Formula	System	Theory	Remark	Result
gas-phase reaction Ge(allyl)Cl3 → GeCl3 + allyl	-	r2SCAN-D4//PBE0-D3(BJ)	not checked against measurements	reaction enthalpy for bond cleavage at 298 K 226.3 kJ/mol
gas-phase reaction LaPhCl2 → LaCl2 + Ph	-	CCSD(T)//PBE0-D3(BJ)	not checked against measurements	reaction enthalpy for bond cleavage at 298 K 331.3 kJ/mol
gas-phase reaction Si(OMe)3(acac) → Si(OMe)2(acac) + OMe	acac: acetylacetonato	CCSD(T)//PBE0-D3(BJ)	not checked against measurements	reaction enthalpy for bond cleavage at 298 K 295.3 kJ/mol
gas-phase reaction Sn(NHMe)4 → Sn(NHMe)3 + NHMe	-	r2SCAN-D4//PBE0-D3(BJ)	not checked against measurements	reaction enthalpy for bond cleavage at 298 K 221.8 kJ/mol
gas-phase reaction SnCl3(OSiH3) → SnCl3 + OSiH3	-	r2SCAN-D4//PBE0-D3(BJ)	not checked against measurements	reaction enthalpy for bond cleavage at 298 K 344.8 kJ/mol
gas-phase reaction BCl2(NHiPr) → BCl2 + NHiPr	-	ωB97M(2)//PBE0-D3(BJ)	not checked against measurements	reaction enthalpy for bond cleavage at 298 K 558.3 kJ/mol
gas-phase reaction ZnEt2(OH2) → ZnEt2 + H2O	-	r2SCAN-D4//PBE0-D3(BJ)	not checked against measurements	reaction enthalpy for bond cleavage at 298 K 24.4 kJ/mol
the gas-phase reaction YCl2Br → YCl2 + Br	-	r2SCAN-D4//PBE0-D3(BJ)	not checked against measurements	reaction enthalpy for bond cleavage at 298 K 452.2 kJ/mol
gas-phase reaction ScCp2(nPr) → ScCp2 + nPr	-	ωB97M(2)//PBE0-D3(BJ)	not checked against measurements	reaction enthalpy for bond cleavage at 298 K 264.4 kJ/mol
the gas-phase reaction ReO3(OMe) → ReO3 + OMe	-	PBE0-D3(BJ)	not checked against measurements	reaction enthalpy for bond cleavage at 298 K 388.5 kJ/mol; reaction entropy at 298 K and 1 bar 167 J/(mol K)
the gas-phase reaction HfCl3(NC4H8) → HfCl3 + NC4H8	NC4H8: pyrrolidino	CCSD(T)//PBE0-D3(BJ)	not checked against measurements	reaction enthalpy for bond cleavage at 298 K 406.1 kJ/mol
gas-phase reaction CuF → Cu + F	-	r2SCAN-D4//PBE0-D3(BJ)	-	reaction enthalpy for bond cleavage at 298 K 413.3 kJ/mol